Formula	Symmetry	Functional	Remark	Magnetization M [μB/atom]
Ni2AlGe3	C2221	DFT (PBEsol)	-	0.0
ZnBeO2	I-42d	hybrid DFT (HSE06)	-	0.0
In5S7	C2/m	DFT (r2SCAN)	-	0.0
ordered Ba0.5Sr0.5CeO3	Pmc21	DFT (r2SCAN)	-	0.0
ScRuSi	Pnma	DFT (PBEsol)	-	0.0
zinc-blende gallium monophosphide	-	r2SCANh	-	0.0
NaPt2Se3	P63mc	r2SCAN+rVV10	-	0.0
LaAl4	I4/mmm	DFT (r2SCAN)	-	0.0
Sc3Se4	C2/m	r2SCAN+rVV10	-	0.0
MnCoGa	P3m1	DFT (r2SCAN)	the magnetic order is undecided	0.4
stannite-type Cu2FeGeS4	-	DFT (r2SCAN)	-	0.0
wurtzite-derived zinc antimony nitride	Cmc21	DFT (r2SCAN)	-	0.0
potassium tetrahydrogallate	Pnma	DFT (r2SCAN)	-	0.0
Ho5PS4	I4/m	DFT (r2SCAN)	4f moments left out	0.0
TiRuO4	Cmmm	DFT (r2SCAN)	-	0.0
Ce3Au2Bi2Sb	P63/mmc	r2SCAN+rVV10	the magnetic order is undecided	0.1